First-principles data

Sc3CoNi2Sb3 (scandium cobalt nickel antimonide) [No. 119]
functional: r2SCAN
theoretical band gap: 0.0 eV

Ca3MnN3 (calcium manganese nitride) [No. 63]
functional: r2SCAN
magnetic moment: 0.0 Bohr magnetons per atom